We ran HSE12+SOC on Li2NbO3 (C2/m, monoclinic) and found that its computed minimum direct band gap is 2.563 eV and its mh* (harmonic average over directions) is 1.904 m_e.
We ran DFT (LDA) on a sheet of 4H-AgI (P6_3mc, hexagonal) (4 layers) and found that its computed minimum direct band gap is 1.434 eV. Experimentally, bulk AgI (wurtzite, P63mc) has a band gap of 2.8 eV (300 K).
We ran HSE06+D3(BJ) on a sheet of In2Ga4Te5Se (Cm, monoclinic) (2 layers) and found that its computed minimum direct band gap is 1.958 eV and its mh* (harmonic average over directions) is 0.599 m_e.
When the (11-20) face of ordered Ge0.5Si2.5C (P3m1, trigonal) (8.4 Å film) is calculated with DFT-HSE06, the computed minimum direct band gap is 0.732 eV.
We ran DFT-HSE06 on the (110) face of SnPo (F-43m, cubic) (12.7 Å film) and found that its computed minimum direct band gap is 0.973 eV.
When InSbS (Cm, monoclinic) is calculated with HSE12, the computed minimum direct band gap is 1.832 eV and the mh* (harmonic average over directions) is 0.518 m_e.
When the (100) face of Li2TlAsS4 (I-42m, tetragonal) (9.9 Å film) is calculated with HSE12+SOC, the computed minimum direct band gap is 3.191 eV.
We ran HISS on the (11-20) face of ordered Hg0.25Zn0.75Se (P3m1, trigonal) (10.1 Å film) and found that its computed minimum direct band gap is 2.482 eV.
When the (11-20) face of MgBeZn2Te4 (P3m1, trigonal) (10.6 Å film) is calculated with DFT-HSE06, the computed minimum direct band gap is 3.012 eV.
When the (100) surface of SbAlTe3 (P-1) (8.1 Å film) is calculated with WC, the computed minimum direct band gap is 1.150 eV.
When FrInO2 (I-42d) is calculated with HISS, the computed minimum direct band gap is 3.908 eV.
We ran HISS on the (010) face of Sc2Se3 (Fddd, orthorhombic) (5.4 Å film) and found that its computed minimum direct band gap is 2.712 eV. When bulk Sc2Se3 (Fddd) is measured, the band gap is 2.13 eV.
When R-Nb2O5 is calculated with DFT-HSE06, the computed minimum direct band gap is 4.547 eV. Measurements on Nb2O5 (orthorhombic, Pbam) find a band gap of 3.5 eV.
We ran r²SCAN+D3(BJ) on the (010) face of BaPdCl4 (Pbcn, orthorhombic) (12.4 Å film) and found that its computed minimum direct band gap is 1.597 eV.
When a (010) film of TlF (about 9 Å thick, with In for the outermost Tl) is calculated with DFT-PBEsol, the computed minimum direct band gap is 2.363 eV.
When ordered Hf0.5Zr0.5Se1.5Te0.5 (C2/m, monoclinic) is calculated with r²SCAN-L (remark: doubtful: the gap is so narrow that the bands may be crossed or inverted), the computed minimum direct band gap is 0.101 eV.